HfBe5 (P6/mmm, No. 191) by DFT (r2SCAN) -> resistivity times mean free path, ρλ (along c) 21.67 10⁻¹⁶ Ω m²
CuIr3Sr2 (R-3m, No. 166) by DFT (r2SCAN) -> resistivity times mean free path, ρλ (along c) 37.10 10⁻¹⁶ Ω m²
In2RhIr (P4/mmm, No. 123) by DFT-PBEsol -> resistivity times mean free path, ρλ (along c) 17.69 10⁻¹⁶ Ω m²
AuTiZr (I4mm, No. 107), with the lattice vectors of ZrTiPd by DFT (r2SCAN) -> resistivity times mean free path, ρλ (along c) 24.23 10⁻¹⁶ Ω m²
Zn2Ni3Ti (P4/mmm, No. 123) by DFT-PBEsol -> resistivity times mean free path, ρλ (along c) 11.30 10⁻¹⁶ Ω m²
Zn2Pt2ZrSr (P-3m1, No. 164) by DFT (r2SCAN) -> resistivity times mean free path, ρλ (along c) 32.34 10⁻¹⁶ Ω m²
ZrTiGe (I4/mmm, No. 139) by DFT (r2SCAN) -> resistivity times mean free path, ρλ (along c) 20.16 10⁻¹⁶ Ω m²
ZrTi (P-3m1), 2 + 2 superlattice by DFT (r2SCAN) -> resistivity times mean free path, ρλ (along c) 24.95 10⁻¹⁶ Ω m²
CaPd2PSi (I4mm), on the lattice of CaPd2PAs by DFT-PBEsol -> resistivity times mean free path, ρλ (along c) 10.77 10⁻¹⁶ Ω m²
ZnCdHf (P4/nmm, No. 129), with the lattice vectors of HfAgZn by DFT (r2SCAN) -> resistivity times mean free path, ρλ (along c) 20.17 10⁻¹⁶ Ω m²
Rh3Zr2Mg (P4/mmm, No. 123) by DFT (r2SCAN) -> resistivity times mean free path, ρλ (along c) 34.36 10⁻¹⁶ Ω m²
IrLi (P-6m2, No. 187) by DFT (r2SCAN) -> resistivity times mean free path, ρλ (along c) 958.1 10⁻¹⁶ Ω m²